Simulation summary

Nb3Au (P4/nmm, #129), at the lattice parameters of Nb3Cu by HSE12 -> computed energy gap 0.00 eV [experiment: unstrained Nb3Au (phase not stated): band gap 0 eV (a metal, no gap)]
SeF6 (Im-3m, #229), pressurized to 6 GPa by evGW0@r2SCAN -> computed energy gap 10.64 eV